DFT results

At the HSE06 level, InAl2B3P3Sb3 (P31m, no. 157) shows a density ρ of 4.555 g/cm³, a mean distance to the closest neighbouring atom of 2.171 angstrom, an a-axis length of 6.572 angstrom, a unit-cell edge length c of 6.426 angstrom, an average distance from In to its 4 nearest neighbors of 2.569 angstrom and an average distance from Al to its 4 nearest neighbors of 2.420 angstrom.